cubic Ba₂FeCmO₆ (Fm3̄m) / DFT-HSE06 / calculated gap of one spin: 3.53 eV
tetragonal AgCu₄Pd₅ (P4/mmm) / DFT-r2SCAN / mean Bader basin volume (Pd): 15.8 Å³ / mean Bader basin volume (Cu): 10.9 Å³ / mean Bader basin volume (Ag): 15.8 Å³
tetragonal AlGaPd₂Sr (P4/nmm) / DFT-r2SCAN / nearest neighbours (Pd–Ga): 2.53 Å / nearest neighbours (Pd–Al): 2.57 Å / nearest neighbours (Sr–Pd): 3.34 Å
tetragonal Ga₂MgSc₂ (P4/mbm) / DFT-r2SCAN / quadrupole coupling size (Mg): 2.78 MHz / highest NQR line (Mg): 0.833 MHz / field gradient Vzz (Ga): 2.02 ×10²¹ V/m² / field gradient's asymmetry (Ga): 0.36 / quadrupole coupling size (Ga): 8.36 MHz / highest NQR line (Ga): 4.27 MHz